Relaxed structures from a DFT study of these cases:
- solid Ru(C11H19Si)2 (C11H19Si has SMILES CC1(C)C=C[C-]([Si](C)(C)C)C=C1); molecular crystal, hypothetical packing copied from the Fe analogue
- gaseous Ru(C11H19Si)2 (C11H19Si has SMILES CC1(C)C=C[C-]([Si](C)(C)C)C=C1); hypothetical packing copied from the Fe analogue

They can include metastable forms, forms that only their symmetry keeps from distorting, and reference structures, such as a clean host or a free molecule. Many lattices were held, and may come from another functional.

The crystal (Ru(C11H19Si)2), relaxed in rev-vdW-DF2 with the lattice free:
{"group": "P2_1/c", "cell": {"a": 21.455, "b": 11.162, "c": 22.027, "beta": 117.97}, "sites": [["C", "4e", 0.0006, 0.6614, 0.5063], ["C", "4e", 0.0126, 0.6572, 0.1168], ["C", "4e", 0.0144, 0.6233, 0.1808], ["C", "4e", 0.0173, 0.0992, 0.6572], ["C", "4e", 0.0318, 0.5055, 0.2065], ["C", "4e", 0.0335, 0.5644, 0.0844], ["C", "4e", 0.0407, 0.5748, 0.6542], ["C", "4e", 0.051, 0.0515, 0.6147], ["C", "4e", 0.0569, 0.2113, 0.696], ["C", "4e", 0.0616, 0.6294, 0.8851], ["C", "4e", 0.1087, 0.1611, 0.9399], ["C", "4e", 0.1648, 0.1067, 0.3536], ["C", "4e", 0.1889, 0.7081, 0.2724], ["C", "4e", 0.191, 0.1324, 0.1347], ["C", "4e", 0.1962, 0.0239, 0.5578], ["C", "4e", 0.1987, 0.602, 0.3766], ["C", "4e", 0.1996, 0.7193, 0.2136], ["C", "4e", 0.2012, 0.7465, 0.5586], ["C", "4e", 0.2098, 0.5024, 0.2796], ["C", "4e", 0.2187, 0.6152, 0.1871], ["C", "4e", 0.2216, 0.5038, 0.2217], ["C", "4e", 0.2286, 0.612, 0.3259], ["C", "4e", 0.2713, 0.112, 0.1741], ["C", "4e", 0.2784, 0.0038, 0.2783], ["C", "4e", 0.2813, 0.1151, 0.3129], ["C", "4e", 0.2902, 0.0023, 0.2204], ["C", "4e", 0.2989, 0.2464, 0.9414], ["C", "4e", 0.3003, 0.2193, 0.2864], ["C", "4e", 0.3013, 0.1019, 0.1234], ["C", "4e", 0.3038, 0.5239, 0.9422], ["C", "4e", 0.309, 0.6325, 0.3653], ["C", "4e", 0.311, 0.208, 0.2276], ["C", "4e", 0.3352, 0.6066, 0.1464], ["C", "4e", 0.3913, 0.6611, 0.5601], ["C", "4e", 0.4384, 0.1294, 0.6149], ["C", "4e", 0.4431, 0.7113, 0.804], ["C", "4e", 0.449, 0.5515, 0.8853], ["C", "4e", 0.4593, 0.0748, 0.8458], ["C", "4e", 0.4665, 0.0643, 0.4156], ["C", "4e", 0.4682, 0.0056, 0.2935], ["C", "4e", 0.4827, 0.5992, 0.8428], ["C", "4e", 0.4856, 0.1233, 0.3192], ["C", "4e", 0.4873, 0.1572, 0.3832], ["C", "4e", 0.4994, 0.1613, 0.9937], ["H", "4e", 0.0096, 0.6935, 0.2131], ["H", "4e", 0.0128, 0.2424, 0.0259], ["H", "4e", 0.0178, 0.0158, 0.1402], ["H", "4e", 0.0335, 0.0886, 0.026], ["H", "4e", 0.0373, 0.242, 0.7315], ["H", "4e", 0.0395, 0.0127, 0.7585], ["H", "4e", 0.0412, 0.5868, 0.0399], ["H", "4e", 0.0414, 0.5991, 0.7031], ["H", "4e", 0.0491, 0.215, 0.1597], ["H", "4e", 0.0557, 0.6373, 0.5208], ["H", "4e", 0.069, 0.7051, 0.9201], ["H", "4e", 0.0741, 0.1163, 0.5935], ["H", "4e", 0.0843, 0.6556, 0.8511], ["H", "4e", 0.0914, 0.5521, 0.916], ["H", "4e", 0.0959, 0.5701, 0.6639], ["H", "4e", 0.114, 0.194, 0.7258], ["H", "4e", 0.1171, 0.1675, 0.8943], ["H", "4e", 0.1262, 0.0711, 0.9624], ["H", "4e", 0.1386, 0.0277, 0.5384], ["H", "4e", 0.1395, 0.1869, 0.3228], ["H", "4e", 0.1413, 0.5862, 0.3493], ["H", "4e", 0.1425, 0.0281, 0.3198], ["H", "4e", 0.1433, 0.2277, 0.9777], ["H", "4e", 0.1434, 0.7415, 0.5368], ["H", "4e", 0.1495, 0.101, 0.3947], ["H", "4e", 0.1647, 0.0567, 0.0996], ["H", "4e", 0.1683, 0.7142, 0.788], ["H", "4e", 0.1689, 0.1405, 0.1706], ["H", "4e", 0.1781, 0.2149, 0.1034], ["H", "4e", 0.1884, 0.6964, 0.6851], ["H", "4e", 0.2045, 0.0845, 0.7999], ["H", "4e", 0.2063, 0.0254, 0.5131], ["H", "4e", 0.2084, 0.6855, 0.4065], ["H", "4e", 0.2138, 0.7453, 0.5154], ["H", "4e", 0.2195, 0.106, 0.5878], ["H", "4e", 0.2238, 0.528, 0.4134], ["H", "4e", 0.224, 0.6649, 0.5892], ["H", "4e", 0.2252, 0.0807, 0.6983], ["H", "4e", 0.2748, 0.5807, 0.8017], ["H", "4e", 0.276, 0.1649, 0.9108], ["H", "4e", 0.2762, 0.0279, 0.0866], ["H", "4e", 0.2804, 0.606, 0.9122], ["H", "4e", 0.2863, 0.2453, 0.9846], ["H", "4e", 0.2916, 0.1855, 0.0935], ["H", "4e", 0.2937, 0.5254, 0.9869], ["H", "4e", 0.2955, 0.5846, 0.7001], ["H", "4e", 0.3116, 0.1964, 0.8149], ["H", "4e", 0.3218, 0.7149, 0.3965], ["H", "4e", 0.3311, 0.6405, 0.3294], ["H", "4e", 0.3317, 0.2143, 0.712], ["H", "4e", 0.3353, 0.5568, 0.4004], ["H", "4e", 0.3506, 0.6009, 0.1053], ["H", "4e", 0.3566, 0.2415, 0.9631], ["H", "4e", 0.3567, 0.7277, 0.5224], ["H", "4e", 0.3575, 0.5281, 0.1802], ["H", "4e", 0.3587, 0.0861, 0.1507], ["H", "4e", 0.3605, 0.6868, 0.1772], ["H", "4e", 0.3613, 0.5277, 0.9616], ["H", "4e", 0.3738, 0.5712, 0.5376], ["H", "4e", 0.383, 0.6676, 0.6057], ["H", "4e", 0.3861, 0.694, 0.7742], ["H", "4e", 0.4041, 0.0701, 0.8361], ["H", "4e", 0.4086, 0.0521, 0.5839], ["H", "4e", 0.4157, 0.1556, 0.6488], ["H", "4e", 0.4259, 0.6163, 0.9065], ["H", "4e", 0.431, 0.2051, 0.5799], ["H", "4e", 0.4444, 0.1372, 0.9792], ["H", "4e", 0.4509, 0.715, 0.3403], ["H", "4e", 0.4586, 0.0991, 0.7969], ["H", "4e", 0.4588, 0.0867, 0.4601], ["H", "4e", 0.4605, 0.5127, 0.7415], ["H", "4e", 0.4627, 0.742, 0.7685], ["H", "4e", 0.4665, 0.5887, 0.474], ["H", "4e", 0.4822, 0.5158, 0.3598], ["H", "4e", 0.4873, 0.7424, 0.4741], ["H", "4e", 0.4903, 0.1935, 0.2868], ["Ru", "4e", 0.1181, 0.5846, 0.1891], ["Ru", "4e", 0.3818, 0.0846, 0.3109], ["Si", "4e", 0.0128, 0.185, 0.916], ["Si", "4e", 0.2368, 0.614, 0.1114], ["Si", "4e", 0.2632, 0.114, 0.3886], ["Si", "4e", 0.4872, 0.685, 0.584]]}

A free molecule (22 C, 38 H, 1 Ru and 2 Si atoms), relaxed in rev-vdW-DF2:
63
pbc="F F F"
H -0.492 -2.439 4.356
H -2.01 -2.786 3.491
H -1.381 -1.114 3.555
H 0.661 -4.121 1.195
H -0.814 -4.551 2.106
H 0.704 -4.198 2.98
H 0.918 0.883 3.764
H -0.071 2.157 4.529
H 1.542 2.553 3.885
H 0.524 4.406 2.475
H -1.091 4.005 3.126
H -0.823 4.04 1.36
H 0.181 -2.784 -3.413
H 1.327 -1.84 -4.389
H 0.056 -1.009 -3.468
H 3.608 -3.396 -2.87
H 2.399 -4.2 -1.838
H 3.72 -3.27 -1.097
H 3.684 -0.104 -1.231
H 2.482 0.686 -2.275
H 3.746 -0.344 -2.991
H -3.5 0.196 -1.677
H -2.172 -0.531 -2.609
H -3.34 0.547 -3.412
H 0.378 1.225 -3.377
H 0.24 2.994 -3.227
H -0.771 2.119 -4.397
H -3.565 3.348 -1.349
H -3.231 3.585 -3.082
H -2.164 4.317 -1.857
H -2.183 -2.005 0.996
H 1.398 -1.187 3.021
H -1.773 1 2.889
H 2.032 1.929 1.388
H -1.031 -1.959 -1.221
H 2.653 -1.052 0.878
H -2.746 1.005 0.6
H 1.169 2.028 -0.955
C -1.094 -2.172 3.472
C 0.086 -3.913 2.111
C 0.639 1.945 3.713
C -0.367 3.773 2.326
C -0.303 -2.426 2.187
C 0.015 2.282 2.357
C 0.765 -1.85 -3.441
C 3.017 -3.295 -1.945
C 3.064 -0.237 -2.132
C -2.771 0.383 -2.482
C -0.332 2.066 -3.387
C -2.761 3.423 -2.098
C -1.088 -1.948 0.97
C 0.891 -1.486 2.098
C -1.154 1.354 2.058
C 0.949 1.879 1.22
C -0.447 -1.916 -0.298
C 1.621 -1.423 0.881
C -1.725 1.371 0.757
C 0.473 1.929 -0.118
C 0.975 -1.695 -0.373
C -0.926 1.72 -0.386
Si 1.947 -1.745 -1.982
Si -1.689 1.874 -2.097
Ru -0.046 -0.023 0.733
